Relaxed structures from a DFT study of Mg on Si's site at the Si core of the 90° Shockley partial in SiC (F-43m)

They can include metastable forms and reference structures, such as a clean host or a free molecule. Learned potentials proposed many of the starting structures, and made any amorphous part.

The defect in the dipole's cell (C288MgSi287, charge +2), relaxed in r2SCAN:
576
Lattice="15.0888 -15.1411 0.0158 16.9147 15.1411 -0.0209 0 0 12.3218" pbc="T T T"
C 8.442 -7.888 0.014
Si 15.608 -7.255 0.005
Si 20.908 -7.246 0.007
C 15.642 -5.364 0.005
C 20.927 -5.376 0.009
Si 22.701 -4.78 0.025
Si 6.606 -4.714 0.006
Si 17.431 -4.735 0.004
C 22.753 -2.897 0.024
C 27.851 -2.914 0.004
C 17.532 -2.845 0.001
Si 6.126 0.394 0.037
Si 11.07 0.52 0.038
C 16.261 2.212 -0.002
C 27.274 2.156 0
C 5.895 2.265 0.004
C 11.013 2.317 0.009
Si 18.075 2.844 -0.006
Si 12.814 2.906 0.008
C 18.148 4.733 0
C 23.548 4.678 0.026
C 7.577 4.817 0.011
C 12.85 4.761 0.01
Si 25.352 5.322 0.002
Si 9.344 5.403 0
Si 14.626 5.379 0.005
Si 19.949 5.352 0.003
C 9.343 7.252 0.007
C 14.633 7.254 0.007
C 19.966 7.251 -0.001
Si 11.107 7.862 0.023
Si 16.402 7.888 -0.001
Si 21.757 7.879 0.004
C 11.085 9.721 0.049
C 16.369 9.776 -0.007
C 21.736 9.785 -0.007
Si 12.832 10.36 0.004
Si 18.134 10.408 -0.012
Si 8.343 -2.171 0.051
Si 23.544 2.752 0.063
Si 24.525 -2.32 0.17
C 7.92 -0.358 0.276
C 25.06 -0.498 0.604
C 26.595 -0.492 1.311
C 13.062 -12.937 1.538
Si 14.821 -12.295 1.541
C 14.744 -10.407 1.543
C 20.032 -10.355 1.537
Si 11.133 -9.81 1.548
Si 16.508 -9.769 1.544
C 11.13 -7.891 1.545
C 16.493 -7.884 1.544
Si 12.929 -7.259 1.546
Si 18.263 -7.249 1.545
C 12.962 -5.352 1.546
C 18.291 -5.368 1.544
C 7.552 -5.311 1.546
Si 9.372 -4.697 1.532
Si 14.77 -4.733 1.545
Si 20.066 -4.748 1.548
C 20.146 -2.865 1.54
C 3.835 -2.817 1.548
C 9.425 -2.777 1.508
C 14.868 -2.836 1.544
Si 11.303 -2.189 1.529
Si 16.691 -2.207 1.538
C 22.168 -0.38 1.488
C 16.917 -0.319 1.522
Si 18.754 0.313 1.496
Si 30.186 0.312 1.497
Si 3.47 0.352 1.538
Si 13.476 0.351 1.548
C 3.266 2.234 1.526
C 13.626 2.227 1.544
C 18.952 2.199 1.527
Si 26.272 2.722 1.548
Si 20.792 2.803 1.531
Si 4.979 2.926 1.52
Si 15.422 2.857 1.542
C 15.488 4.738 1.544
C 20.843 4.707 1.541
C 26.246 4.661 1.535
Si 6.691 5.433 1.528
Si 17.274 5.37 1.54
C 22.667 7.246 1.546
C 17.29 7.259 1.54
Si 13.748 7.875 1.549
Si 19.072 7.888 1.538
C 13.717 9.751 1.547
C 19.046 9.786 1.531
Si 15.467 10.396 1.533
Si 20.825 10.423 1.531
C 15.381 12.282 1.517
Si 17.12 12.929 1.513
C 16.914 14.822 1.494
C 21.773 -7.861 1.552
Si 23.546 -7.279 1.557
Si 7.544 -7.247 1.557
C 23.543 -5.436 1.563
Si 25.294 -4.831 1.627
Si 21.923 -2.269 1.554
Si 26.969 -2.327 1.552
Si 5.615 -2.151 1.551
C 5.295 -0.257 1.557
C 11.619 -0.289 1.551
C 8.419 2.346 1.563
Si 10.185 2.932 1.575
C 10.21 4.779 1.551
Si 22.653 5.321 1.565
Si 11.982 5.383 1.555
C 11.986 7.242 1.56
C 25.266 -2.99 1.715
Si 8.353 0.532 1.729
C 24.384 2.105 1.654
Si 23.919 0.232 1.867
C 29.292 -0.336 3
Si 21.336 0.269 3.017
Si 27.408 0.264 2.956
Si 14.472 12.917 3.049
C 15.72 -12.926 3.081
Si 17.461 -12.278 3.084
C 12.055 -10.426 3.085
C 17.396 -10.398 3.086
Si 13.836 -9.785 3.084
Si 19.145 -9.748 3.086
C 8.443 -7.895 3.094
C 13.824 -7.888 3.085
C 19.131 -7.881 3.088
Si 10.239 -7.251 3.089
Si 15.608 -7.257 3.085
Si 20.892 -7.256 3.09
C 15.643 -5.365 3.084
C 20.901 -5.405 3.09
C 10.261 -5.325 3.085
Si 22.669 -4.837 3.095
Si 6.656 -4.656 3.088
Si 12.079 -4.715 3.089
Si 17.43 -4.735 3.085
C 22.675 -3.014 3.09
C 27.854 -2.9 3.099
C 12.155 -2.803 3.092
C 17.528 -2.847 3.08
C 6.659 -2.668 3.082
Si 2.87 -2.201 3.075
Si 14.014 -2.2 3.088
Si 19.322 -2.222 3.078
Si 8.61 -2.149 3.075
C 2.628 -0.306 3.062
C 9.175 -0.314 3.103
C 14.252 -0.31 3.094
C 19.535 -0.334 3.055
Si 0.825 0.325 3.056
Si 16.089 0.327 3.076
Si 10.889 0.366 3.138
Si 6.004 0.533 3.12
C 11.018 2.24 3.091
C 16.273 2.212 3.076
C 21.654 2.155 3.094
C 27.249 2.161 3.059
C 5.816 2.374 3.075
Si 18.083 2.842 3.072
Si 29.038 2.816 3.054
Si 12.793 2.868 3.095
Si 7.553 3.017 3.077
C 12.844 4.74 3.091
C 18.155 4.735 3.077
C 23.545 4.676 3.126
C 7.57 4.843 3.075
Si 25.353 5.317 3.084
Si 9.34 5.417 3.086
Si 14.619 5.369 3.086
Si 19.956 5.355 3.08
C 14.629 7.247 3.086
C 9.34 7.262 3.087
C 19.977 7.262 3.077
Si 11.109 7.856 3.106
Si 16.398 7.884 3.08
Si 21.772 7.896 3.082
C 11.094 9.705 3.13
C 16.364 9.771 3.074
C 21.767 9.825 3.071
Si 12.83 10.362 3.093
Si 18.127 10.404 3.068
C 18.033 12.295 3.056
Si 23.533 2.753 3.183
Si 24.357 -2.344 3.267
C 23.842 -0.511 3.731
C 22.301 -0.499 4.404
Si 8.165 0.527 4.361
C 26.74 -0.38 4.542
C 13.045 -12.94 4.617
Si 14.811 -12.299 4.621
C 14.737 -10.41 4.626
C 20.027 -10.353 4.638
Si 11.153 -9.791 4.628
Si 16.503 -9.771 4.627
C 11.144 -7.885 4.625
C 16.489 -7.886 4.628
C 21.773 -7.859 4.633
Si 12.935 -7.255 4.625
Si 18.258 -7.251 4.629
Si 23.546 -7.27 4.643
Si 7.544 -7.249 4.634
C 12.97 -5.353 4.624
C 18.285 -5.373 4.628
C 23.545 -5.42 4.647
C 7.552 -5.313 4.629
Si 20.059 -4.759 4.628
Si 9.37 -4.693 4.638
Si 14.773 -4.732 4.625
C 20.131 -2.887 4.623
C 3.818 -2.829 4.611
C 14.874 -2.838 4.624
Si 21.905 -2.325 4.612
Si 26.964 -2.27 4.629
Si 5.587 -2.157 4.606
Si 16.691 -2.205 4.621
C 5.206 -0.273 4.613
C 16.912 -0.317 4.617
Si 3.43 0.345 4.605
Si 18.73 0.317 4.601
Si 30.157 0.309 4.562
C 3.254 2.233 4.613
C 13.638 2.222 4.628
C 18.939 2.205 4.616
C 8.425 2.338 4.583
Si 20.772 2.817 4.619
Si 26.343 2.801 4.633
Si 4.966 2.927 4.622
Si 10.196 2.924 4.621
Si 15.424 2.852 4.621
C 15.492 4.737 4.623
C 20.836 4.717 4.625
C 26.282 4.704 4.618
C 10.211 4.779 4.618
Si 22.646 5.332 4.646
Si 6.688 5.433 4.617
Si 11.984 5.382 4.633
Si 17.275 5.367 4.619
C 11.987 7.242 4.641
C 17.29 7.256 4.618
C 22.664 7.251 4.627
Si 13.749 7.873 4.628
Si 19.071 7.884 4.617
C 13.719 9.745 4.627
C 19.041 9.78 4.608
Si 15.465 10.397 4.612
Si 20.818 10.415 4.607
C 15.375 12.286 4.596
Si 17.114 12.93 4.592
C 16.897 14.823 4.57
Si 25.303 -4.819 4.685
C 25.281 -2.97 4.739
C 9.411 -2.762 4.652
Si 11.303 -2.162 4.66
C 11.618 -0.275 4.699
Si 13.443 0.342 4.659
C 24.559 2.139 4.739
Si 24.991 0.259 4.951
C 7.773 -0.302 5.96
Si 21.509 0.26 6.047
Si 8.317 -2.167 6.108
C 19.621 -0.336 6.102
C 29.372 -0.339 6.12
Si 0.816 0.324 6.145
Si 27.573 0.263 6.077
Si 6.03 0.369 6.133
C 21.685 2.156 6.136
C 5.873 2.258 6.137
Si 7.579 2.966 6.131
C 7.573 4.81 6.14
C 21.731 9.78 6.15
Si 18.13 10.405 6.148
C 18.038 12.298 6.136
Si 14.477 12.908 6.139
C 15.717 -12.927 6.164
Si 17.459 -12.279 6.165
C 12.058 -10.419 6.171
C 17.398 -10.396 6.169
Si 13.838 -9.781 6.169
Si 19.147 -9.738 6.172
C 8.444 -7.894 6.174
C 13.824 -7.885 6.168
C 19.138 -7.868 6.172
Si 10.243 -7.259 6.166
Si 15.607 -7.255 6.169
Si 20.904 -7.241 6.174
C 15.642 -5.362 6.168
C 20.926 -5.372 6.173
C 10.274 -5.348 6.159
Si 22.7 -4.779 6.186
Si 6.6 -4.718 6.164
Si 12.088 -4.726 6.167
Si 17.43 -4.733 6.167
C 22.753 -2.896 6.185
C 27.851 -2.914 6.166
C 6.524 -2.82 6.15
C 12.187 -2.828 6.171
C 17.531 -2.843 6.163
Si 2.878 -2.206 6.156
Si 14.027 -2.201 6.169
Si 19.333 -2.218 6.155
C 2.637 -0.312 6.157
C 14.279 -0.315 6.177
Si 16.083 0.325 6.159
C 16.27 2.211 6.163
C 27.273 2.155 6.163
C 11.072 2.353 6.159
Si 18.076 2.843 6.157
Si 23.544 2.751 6.224
Si 29.048 2.826 6.151
Si 12.824 2.908 6.164
C 18.15 4.733 6.161
C 23.548 4.676 6.187
C 12.866 4.77 6.17
Si 25.352 5.32 6.162
Si 9.341 5.406 6.157
Si 14.63 5.384 6.165
Si 19.948 5.35 6.164
C 19.965 7.249 6.16
C 9.339 7.253 6.162
C 14.637 7.258 6.167
Si 11.105 7.862 6.184
Si 16.402 7.889 6.159
Si 21.755 7.876 6.163
C 11.084 9.721 6.209
C 16.366 9.776 6.153
Si 12.831 10.36 6.165
Si 24.525 -2.32 6.331
Si 10.897 0.508 6.269
C 25.06 -0.498 6.765
Si 8.769 0.524 7.274
C 26.595 -0.492 7.473
C 9.395 -2.762 7.62
C 22.167 -0.381 7.649
C 8.456 2.336 7.625
C 13.062 -12.937 7.704
Si 14.82 -12.296 7.707
C 14.743 -10.408 7.709
C 20.04 -10.376 7.703
Si 11.132 -9.811 7.712
Si 16.507 -9.769 7.709
C 11.13 -7.892 7.711
C 16.492 -7.884 7.709
C 21.776 -7.875 7.708
Si 7.544 -7.25 7.714
Si 12.929 -7.26 7.71
Si 23.546 -7.283 7.717
Si 18.262 -7.249 7.711
C 12.964 -5.356 7.712
C 18.291 -5.368 7.708
C 23.543 -5.439 7.722
C 7.548 -5.319 7.699
Si 9.363 -4.686 7.671
Si 14.77 -4.734 7.71
Si 20.066 -4.748 7.712
C 20.146 -2.865 7.703
C 3.823 -2.829 7.701
C 14.871 -2.838 7.712
Si 21.923 -2.27 7.715
Si 26.969 -2.327 7.713
Si 5.601 -2.193 7.702
Si 11.308 -2.164 7.688
Si 16.692 -2.206 7.703
C 5.316 -0.296 7.704
C 11.69 -0.295 7.746
C 16.926 -0.319 7.69
Si 3.455 0.347 7.691
Si 13.462 0.335 7.719
Si 18.756 0.312 7.661
Si 30.185 0.312 7.666
C 3.277 2.228 7.688
C 13.631 2.222 7.708
C 18.953 2.199 7.691
Si 26.271 2.722 7.71
Si 20.792 2.802 7.694
Si 4.999 2.903 7.666
Si 15.418 2.853 7.703
Si 10.196 2.971 7.681
C 15.49 4.737 7.704
C 20.843 4.706 7.702
C 26.245 4.66 7.697
C 10.219 4.811 7.703
Si 22.652 5.319 7.725
Si 6.701 5.413 7.687
Si 11.989 5.395 7.707
Si 17.273 5.368 7.701
C 22.665 7.243 7.706
C 11.99 7.252 7.72
C 17.289 7.258 7.7
Si 13.751 7.88 7.708
Si 19.07 7.884 7.698
C 13.718 9.754 7.709
C 19.04 9.781 7.691
Si 15.468 10.398 7.694
Si 20.818 10.412 7.688
C 15.381 12.283 7.68
Si 17.12 12.929 7.677
C 16.914 14.822 7.67
Si 25.293 -4.832 7.788
C 24.384 2.105 7.815
C 25.265 -2.99 7.876
Si 23.919 0.232 8.028
C 8.881 -0.289 8.925
Si 27.406 0.264 9.119
C 15.732 -12.927 9.245
Si 17.476 -12.28 9.247
C 12.054 -10.425 9.248
C 17.404 -10.402 9.248
Si 13.835 -9.785 9.247
Si 19.156 -9.761 9.248
C 13.824 -7.889 9.248
C 19.136 -7.891 9.249
Si 15.607 -7.257 9.248
Si 10.233 -7.24 9.248
C 15.643 -5.366 9.248
C 10.25 -5.303 9.24
Si 6.647 -4.673 9.239
Si 12.075 -4.713 9.248
Si 17.43 -4.735 9.247
C 17.53 -2.847 9.244
C 6.636 -2.717 9.224
Si 2.883 -2.208 9.24
Si 19.323 -2.222 9.24
Si 8.538 -2.114 9.162
C 2.668 -0.31 9.239
C 19.539 -0.334 9.219
C 29.29 -0.336 9.165
Si 0.839 0.325 9.227
Si 16.097 0.327 9.243
Si 21.338 0.269 9.179
Si 10.752 0.387 9.193
Si 5.954 0.482 9.21
C 16.271 2.212 9.242
C 27.249 2.162 9.222
C 5.88 2.293 9.219
C 10.987 2.26 9.226
Si 18.082 2.842 9.235
Si 29.037 2.816 9.217
Si 7.636 2.932 9.22
Si 12.772 2.869 9.234
C 12.842 4.743 9.247
C 18.153 4.734 9.239
C 7.581 4.796 9.212
Si 25.352 5.319 9.245
Si 9.343 5.413 9.243
Si 14.617 5.37 9.242
Si 19.954 5.353 9.242
C 14.63 7.249 9.246
C 9.339 7.261 9.248
C 19.974 7.259 9.238
Si 16.399 7.885 9.24
Si 21.768 7.89 9.242
C 16.366 9.773 9.235
C 21.76 9.814 9.229
Si 18.13 10.404 9.229
C 18.041 12.298 9.219
Si 14.472 12.918 9.212
C 8.441 -7.892 9.254
Si 20.898 -7.269 9.25
C 20.903 -5.413 9.251
Si 22.67 -4.841 9.256
C 22.675 -3.017 9.251
C 27.855 -2.9 9.261
C 12.147 -2.808 9.255
Si 14.011 -2.201 9.251
C 14.27 -0.312 9.261
C 21.655 2.155 9.256
Si 23.533 2.753 9.345
C 23.545 4.677 9.287
Si 11.11 7.857 9.266
C 11.094 9.706 9.291
Si 12.831 10.363 9.254
Si 24.357 -2.345 9.428
C 23.843 -0.512 9.892
C 22.302 -0.501 10.565
C 26.738 -0.38 10.704
Si 30.16 0.309 10.723
C 16.904 14.823 10.731
C 13.048 -12.94 10.777
Si 14.815 -12.299 10.781
C 14.74 -10.41 10.786
C 20.05 -10.379 10.789
Si 11.15 -9.787 10.788
Si 16.506 -9.772 10.786
C 11.14 -7.877 10.785
C 16.49 -7.888 10.787
C 21.782 -7.878 10.791
Si 12.934 -7.253 10.786
Si 18.26 -7.254 10.786
Si 23.549 -7.275 10.805
Si 7.543 -7.247 10.794
C 12.967 -5.353 10.783
C 18.287 -5.376 10.787
C 23.546 -5.424 10.809
C 7.546 -5.312 10.787
Si 20.06 -4.763 10.787
Si 25.303 -4.821 10.846
Si 9.349 -4.664 10.788
Si 14.772 -4.734 10.786
C 20.133 -2.89 10.783
C 3.841 -2.82 10.776
C 14.873 -2.84 10.785
C 9.366 -2.698 10.797
Si 21.906 -2.327 10.773
Si 26.963 -2.27 10.79
Si 5.63 -2.191 10.766
Si 11.263 -2.183 10.8
Si 16.693 -2.207 10.783
C 5.397 -0.284 10.776
C 11.488 -0.279 10.791
C 16.919 -0.319 10.781
Si 18.735 0.316 10.764
Si 3.486 0.355 10.773
Mg 8.5 0.421 10.797
Si 13.45 0.362 10.779
C 3.291 2.23 10.77
C 13.61 2.231 10.784
C 18.939 2.204 10.778
C 8.444 2.445 10.777
Si 20.773 2.817 10.781
Si 26.342 2.803 10.795
Si 5.016 2.899 10.789
Si 15.417 2.856 10.778
Si 10.161 2.954 10.759
C 15.485 4.738 10.784
C 20.836 4.717 10.786
C 26.281 4.707 10.78
C 10.233 4.804 10.782
Si 22.646 5.333 10.808
Si 6.714 5.404 10.77
Si 11.988 5.395 10.787
Si 17.273 5.367 10.78
C 11.994 7.251 10.803
C 17.29 7.258 10.78
C 22.663 7.252 10.788
Si 13.752 7.877 10.788
Si 19.072 7.885 10.778
C 13.723 9.748 10.788
C 19.046 9.784 10.77
Si 15.468 10.399 10.774
Si 20.826 10.416 10.769
C 15.38 12.289 10.758
Si 17.12 12.931 10.755
C 25.28 -2.971 10.9
C 24.559 2.14 10.9
Si 24.99 0.259 11.112
Si 21.511 0.26 12.208
Si 27.572 0.263 12.236
C 15.726 -12.927 12.318
Si 17.47 -12.279 12.324
C 12.058 -10.417 12.329
C 17.404 -10.397 12.324
Si 13.838 -9.78 12.328
Si 19.154 -9.742 12.322
C 13.824 -7.884 12.327
C 19.142 -7.871 12.324
Si 10.239 -7.249 12.324
C 10.264 -5.327 12.315
Si 12.084 -4.724 12.322
C 6.544 -2.815 12.322
C 12.173 -2.818 12.318
Si 2.896 -2.203 12.319
Si 14.019 -2.206 12.321
Si 19.334 -2.22 12.314
C 2.673 -0.309 12.305
C 14.247 -0.311 12.317
C 19.624 -0.337 12.263
C 29.37 -0.34 12.278
Si 0.832 0.326 12.296
Si 16.081 0.327 12.311
C 21.686 2.157 12.297
Si 29.049 2.827 12.309
Si 7.604 2.968 12.292
C 18.049 12.302 12.297
Si 14.477 12.908 12.298
